Simulation summary

According to hybrid DFT (HSE06), the (110) face of monoclinic Y<sub>3</sub>Au<sub>2</sub>Ge<sub>4</sub> [C2/m] (t<sub>film</sub> = 8.0 Å) has a mean density of states in a window of roughly ±0.2 eV centred on E<sub>F</sub> of 0.144 states/eV per atom.
According to PBEsol+DMFT, fluorine substituting for carbon (site 3 of 3) in rhombohedral Ta<sub>4</sub>Cr<sub>3</sub>C<sub>7</sub> [R3] (F doping level: 14.3%) has a maximum long-time d-shell magnetic moment in the paramagnetic phase of 1.138 μB and a maximum short-time (τ = 0) d-shell moment of 2.250 μB.
According to PBEsol+DMFT, orthorhombic InMnF<sub>3</sub> [Ama2] (remark: not the ground state) has a maximum long-time d-shell magnetic moment in the paramagnetic phase of 4.911 μB and a maximum short-time (τ = 0) d-shell moment of 4.920 μB.
According to HSE12s, a neutral boron interstitial defect in hexagonal MoIr<sub>6</sub>Rh [P-6m2] (24-atom supercell) has a mean density of states in a window of roughly ±0.4 eV centred on E<sub>F</sub> of 0.777 states/eV per atom.
According to r2SCAN+rVV10, Fe substituting for Ru in YRu4P2 [P42/mnm] (1 in 16) has a ΔE<sub>sub</sub> of 0.16 eV.
At the DFT (r2SCAN) level, the (110) face of tetragonal TaMo<sub>8</sub> [I4/mmm] (t<sub>film</sub> = 13.3 Å) shows a work function Φ of 4.53 eV.
According to MS0, the (001) face of γ-manganese(IV) oxide [C2/m] (t<sub>film</sub> = 19.6 Å) (remark: not the ground state) has an electron affinity of 6.34 eV. Measurements on MnO2 (β, P42/mnm) find an electron affinity of 5.29 eV (pyrolytic, high vacuum after heat treatment).
At the MVS level, Cu substituting for Mn in Sc2TiMnSi2 [P-4m2] (1 in 4) (remark: doubtful) shows a mean density of states in a window of roughly ±0.4 eV centred on E<sub>F</sub> of 0.641 states/eV per atom, a spin polarisation near the Fermi level of -12.34 %, a cell spin magnetic moment of 1.98 μB and a largest local spin magnetic moment μ<sub>spin</sub> of 3.161 μB.
At the SevenNet-l3i5 (machine-learned potential) level, the (100) face of tetragonal Zr<sub>2</sub>PdAl<sub>2</sub> [P4/mbm] (t<sub>film</sub> = 16.2 Å) shows a surface energy γ of 1.41 J m⁻².
At the hybrid DFT (HSE06) level, nitrogen substituting for oxygen (next to 2 Al, 1 Mg and 1 Zn) in rhombohedral MgZnAl<sub>4</sub>O<sub>8</sub> [R3m] (site fraction 1/16) (remark: doubtful: it includes the strain energy of another functional's geometry) shows a ΔE<sub>sub</sub> of 5.71 eV.
According to hybrid DFT (HSE06), the (010) face of monoclinic YSeO<sub>3</sub>F [P2<sub>1</sub>/m] (t<sub>film</sub> = 7.0 Å) has a surface energy γ of 0.39 J m⁻².
At the DFT-PBEsol level, hexagonal Fe<sub>3</sub>GaSi<sub>2</sub> [P6/mmm] shows a mean density of states in a window of roughly ±0.4 eV centred on E<sub>F</sub> of 0.617 states/eV per atom, a spin polarisation near the Fermi level of -51.94 %, a Hill shear modulus of 104.2 GPa, a Young's modulus (Voigt–Reuss–Hill average) of 261.9 GPa, a second-order elastic constant C<sub>11</sub> of 344.5 GPa and a second-order elastic constant C<sub>12</sub> of 130.0 GPa.
According to hybrid DFT (HSE06), the (010) surface of La3Rh2In3 [C2/m] (4.8 Å film) (remark: doubtful: it includes the strain energy of another functional's geometry) has a surface energy γ of 1.07 J m⁻².
At the DFT (LDA) level, orthorhombic Ba<sub>2</sub>MnN<sub>4</sub> [Fmmm] (remark: doubtful) shows a net spin moment of 0.14 μB per atom.
At the DD-r2SCANH level, a neutral vacant selenium site (3-fold site) in monoclinic Cs<sub>2</sub>Li<sub>2</sub>ThSe<sub>4</sub> [C2/m] (27-atom supercell) shows a theoretical max. energy gap near E<sub>F</sub> of 2.087 eV, a theoretical gap between the highest occupied and lowest unoccupied levels of 1.180 eV, a cell spin magnetic moment of 0.000 μB and a largest local spin magnetic moment μ<sub>spin</sub> of 0.063 μB.
According to DFT (r2SCAN), a neutral vacant sodium site in ureyite (NaCrSi<sub>2</sub>O<sub>6</sub>) (40-atom supercell) has an average nearest-neighbor outward relaxation at the defect site of 0.047 Å and a maximum host-atom displacement of 0.090 Å.
According to PET-OMat-S (machine-learned potential), trigonal HfNi<sub>3</sub>Zn<sub>2</sub> [P-3m1] has a lowest zone-center optical phonon frequency (negative if imaginary) of 46.60 1/cm.
At the r2SCAN+D4 level, a neutral vacant sulfur site in tetragonal Yb<sub>2</sub>CdS<sub>4</sub> [I4<sub>1</sub>/amd] (28-atom simulation cell, with respect to the elemental phases) (remark: doubtful: it includes the strain energy of another functional's geometry) shows a ΔE<sub>f</sub> of 1.30 eV.
At the SG4 level, the (10-10) face of hexagonal Zr<sub>2</sub>MoB<sub>6</sub> [P6/mmm] (t<sub>film</sub> = 13.9 Å) shows a work function Φ of 4.03 eV.
At the PET-OMAD-S (machine-learned potential) level, MgPt3Ga3 [R-3] shows a formation energy from the elements of -0.63 eV per atom.
According to DFT-PBEsol, tetragonal Y<sub>4</sub>InSeS<sub>2</sub> [I-4m2] has a bulk modulus K of 80 GPa.
According to DFT-PBEsol, the (110) face of tetragonal MgZr<sub>2</sub>Rh [P4mm] (t<sub>film</sub> = 9.1 Å) has a mean density of states in a window of roughly ±0.2 eV centred on E<sub>F</sub> of 0.848 states/eV per atom.
At the DFT-PBEsol level, tantalum substituting for titanium in rhombohedral TiW<sub>6</sub> [R-3m] (site fraction 1/4) shows a mean density of states in a window of roughly ±0.4 eV centred on E<sub>F</sub> of 0.429 states/eV per atom.
According to TM, the (001) face of monoclinic CrPd<sub>2</sub>Au<sub>6</sub> [C2/m] (t<sub>film</sub> = 6.1 Å) (remark: not the ground state) has a net spin moment of 0.43 μB per atom.
According to MN12-SX, InGaAl₄Se₆ (indium gallium aluminum selenide) [Cm, #8] has a theoretical energy gap of 2.46 eV.
According to DFT (r2SCAN), a neutral C vacancy in RuCo2AlC [P4/mmm] (30-atom cell, from the pure elements) (remark: doubtful) has a ΔE<sub>f</sub> of 0.08 eV.
According to rev-vdW-DF2, Ca2AgIn5 [I4/mmm] has a mean density of states in a window of roughly ±0.4 eV centred on E<sub>F</sub> of 0.484 states/eV per atom.
According to r2SCAN+SOC, the (101) face of tetragonal MgZrN<sub>2</sub> [I4<sub>1</sub>/amd] (t<sub>film</sub> = 4.0 Å) has a surface energy γ of 1.49 J m⁻².
According to DFT-PBEsol, trigonal CaAg<sub>2</sub>S<sub>2</sub> [P-3m1] has a formation energy from the elements of -0.91 eV per atom.
At the PET-MAD-S 1.6 (machine-learned potential) level, monoclinic Na<sub>2</sub>ZnPH [P2<sub>1</sub>/m] shows a formation energy from the elements of -0.43 eV per atom.
At the PET-OMat-S (machine-learned potential) level, a neutral vacant bismuth site in monoclinic BiGaO<sub>3</sub> [Cm] (30-atom simulation cell, with respect to the elemental phases) shows a ΔE<sub>f</sub> of 5.85 eV.
At the LAK level, the (100) face of tetragonal Al<sub>2</sub>MoO<sub>6</sub> [P4<sub>2</sub>/mnm] (t<sub>film</sub> = 9.0 Å) shows an electron affinity of 6.57 eV.